r2SCAN on r2SCAN+rVV10 geometries gives intact adsorbed ScCp3 on Cu(111) (clean surface) (surface concentration Γ = 1.14 nm⁻²) (remark: partly dissociated, with a bond stretched by over 18%) a work function with the adsorbate of 3.31 eV. r2SCAN on r2SCAN+rVV10 geometries gives intact adsorbed HI on clean (010) face of orthorhombic NiSi (Pnma, shortest axis b) (surface concentration Γ = 0.89 nm⁻²) (remark: the thin slab distorts; the surface is metastable, as it has a lower form; at best metastable, as a reacted form is lower) a work function with the adsorbate of 4.21 eV. r2SCAN on r2SCAN+rVV10 geometries gives intact adsorbed TiCl4 on clean, distorted cubic TaN(100) surface (surface concentration Γ = 0.65 nm⁻²) (remark: the thin slab distorts; the surface is metastable, as it has a lower form) a work function with the adsorbate of 3.81 eV. r2SCAN on r2SCAN+rVV10 geometries predicts that the adsorbed product of the step W(NtBu)2(NMe2)2 → W(NtBu)2(NMe2)* + NMe2* on bare TiN (100) substrate (surface concentration Γ = 0.86 nm⁻²) (remark: the product may have lower forms) has a work function with the adsorbate of 2.80 eV. r2SCAN on r2SCAN+rVV10 geometries gives intact adsorbed Ti(OiPr)4 on Mo(110) (clean surface) (surface concentration Γ = 0.65 nm⁻²) a work function with the adsorbate of 3.06 eV. r2SCAN on r2SCAN+rVV10 geometries predicts that the adsorbed product of the step H2O → OH* + H* (H2O dissociates at a bond to H) on Rh(111) (clean surface) (surface concentration Γ = 1.01 nm⁻²) (remark: the product may have lower forms) has a work function with the adsorbate of 4.75 eV.